Simulation summary

Crystal  System  Method  Remark  Result
solute As at a Σ = 3 (110) twist boundary in BCC Mo  one segregated atom for every 0.84 nm² of boundary  PBEsol  only its sign in r2SCAN was checked against measurements  Rice-Wang change in work of separation per solute atom, solute left in its as-cleaved position (negative if embrittling) -1.82 eV
adsorbate-free Cu (111) facet  Al atom (bonded to 3 Cl, and to 3 Cu of the surface) of intact adsorbed Al2Cl6, θ = 1.14 nm⁻²  r²SCAN on r²SCAN+rVV10 geometries  partly dissociated, with a bond stretched by over 18%; at best metastable, as a reacted form is lower  net Bader charge of the aluminum atom in the ground state 1.97 e; Bader charge on Al in the core-hole state, including the charge of the hole 1.50 e; core-hole-induced increase in the adsorbate's Bader electron count (overestimates CT) 1.22